{"compound": "Se vacancy with added N near the interface of amorphous HfO2 on monolayer WSe2", "system": "defect depth 1.6 Å from interface 1, host monolayer WSe2", "method": "HISS", "remark": "one site in one model; not checked against measurements", "passivation reaction energy (negative if exothermic) exchanging atoms with N2 molecules (Fermi level at mid-gap of monolayer WSe2) [eV]": -2.07, "passivation reaction energy (negative if exothermic) from NH3, releasing 3/2 H2 (Fermi level at mid-gap of monolayer WSe2) [eV]": -0.85}
{"compound": "amorphous form of InGaZnO4", "system": "In atom (neighbours O at 2.12, 2.15, 2.17, 2.17 and 2.31 Å; nearest metal Zn at 3.09 Å; 4.99 Å from the defect) at an O vacancy (charge +1; the missing O was bonded to 2 In and 1 Ga; nearest metals Ga at 1.9 Å, In at 2.1 Å, In at 3.0 Å, Ga at 3.7 Å and Ga at 3.7 Å)", "method": "LAK on r2SCAN geometries", "remark": "a learned potential made the glass; it may ionize in a larger cell; this form is never the stable one in HSE06", "s-projected atomic spin population (PAW sphere) [electrons]": 0.007, "on-site p spin magnetisation within the PAW radius [electrons]": 0.002, "d-projected spin population within the atomic PAW sphere [electrons]": 0.001}
{"compound": "bare (111) face of copper", "system": "reaction EtSH → SEt* + H* (by S-H scission; EtSH = ethanethiol), A = 0.88 nm², P = 10 Pa", "method": "transition-state theory on r2SCAN+rVV10", "remark": "this method missed its lab check on sticking probabilities; assumes that the H is carried off", "log₁₀ of the net reaction rate per surface site (s⁻¹) at 150 °C, side reactions ignored": 4.5, "log₁₀ of the net reaction rate per surface site (s⁻¹) at 250 °C, side reactions ignored": 4.5, "log₁₀ of the net reaction rate per surface site (s⁻¹) at 350 °C, side reactions ignored": 4.4, "log₁₀ of the net reaction rate per surface site (s⁻¹) at 450 °C, side reactions ignored": 4.3}
{"compound": "(0001)-oriented α-Al2O3 with a hydroxylated surface, 15.3 bridge-bonded OH per nm²", "system": "reaction O-H* + Mo(NtBu)2(NMe2)2 → O-Mo(NtBu)2(NMe2)* + HNMe2 (first ligand exchange), slab model with a 1.37 nm² lateral cell", "method": "RPBE//r2SCAN+rVV10", "remark": "not checked against measurements; other bonds change too", "energy change on going from the separated reactants to the separated products [eV]": 0.36, "product-complex energy relative to the separated reactants (products adsorbed, not yet desorbed) [eV]": 2.07}